| formula | case | theory | number of vacant N sites left | number of vacant O sites left | number of vacant Si sites left | number of atoms left out of place (interstitial, shifted or on another element's site) | number of atoms that took a like atom's site | final distance of the struck atom from its site [Å] |
|---|---|---|---|---|---|---|---|---|
| Si₂N₂O | recoiling Si atom, sinoite structure, axes c < b < a, bonded to 3 N and 1 O, 200-atom cell at 0 K, kicked along [-0.32 1 -0.84], 36° from pointing at a bonded neighbour, on a line that passes 1.0 Å from the O atom 3.6 Å ahead, one trajectory after a recoil of 97.2 eV | r2SCAN molecular dynamics | 1 | 0.00 | 0.00 | 2 | 2 | 2.9 |